Calculated properties

CuNiO2 (space group C2/m) was studied in DFT (r2SCAN), where its calculated direct band gap equals 1.26 eV.
Within r2SCAN fit to orders, mean field, H1 O2 Sr1 V1 (space group P4/mmm) (transition: Néel) is found to have a Néel temperature in the mean-field approximation from a fit to the energies of magnetic configurations of 646 K.
Ba2 Ni1 O6 Ru1 (space group Fm-3m) (double counting: following, kelvin: 600) was studied in PBEsol+DMFT at 600 K, where its proportion of states on the magnetic ions at that gap's poorer edge equals 0.0 %.
Within DFT (PBEsol), Hg3 O2 (space group P-1) is found to have an E_f of -0.3 eV/atom.
Within r2SCAN+rVV10, antiperovskite Ca3PbO is found to have a bulk modulus of 60 GPa.
Within r2SCAN+U, O6 V1 W3 (space group Pc) is found to have a D_calc of 10.15 g/cc and an energy relative to the most stable decomposition products of 212 meV/atom.
Within DFT (r2SCAN), Fe1 Mn1 O7 Sr3 (space group I4mm) is found to have an E_f of -2.6 eV/atom.
Mo2 O5 Y2 (space group P42/m) was studied in r2SCAN+U, where its E_f equals -2.7 eV/atom.